Simulation summary

The point defect Va_Na^{0} in NaNiSO4F [C2/c] (supercell size: 32 atoms) was studied in r²SCAN+rVV10 (remark: not the ground state), where its net spin moment of the cell equals 7 μB and its largest spin moment on one atom equals 1.625 μB.

Within r²SCAN, the point defect Pd_Ge in orthorhombic CuGeO3 [Pmma] (Pd doping level: 25%) (remark: not the ground state; doubtful: the moment doesn't fit the electron count, so bands are partly filled on this k-mesh) is found to have a net spin moment of the cell of 1.395 μB and a largest spin moment on one atom of 0.637 μB.

Within optPBE-vdW, the point defect Fe_Mn in ilmenite-type CoMnO3 (substitution level 1/8) is found to have a net spin moment of the cell of 0.999 μB and a largest spin moment on one atom of 3.284 μB.

The point defect H_i^{0} in CdZn4S5 [Cm] (supercell size: 30 atoms) was studied in r²SCAN+rVV10, where its net spin moment of the cell equals 0.932 μB and its largest spin moment on one atom equals 0.161 μB.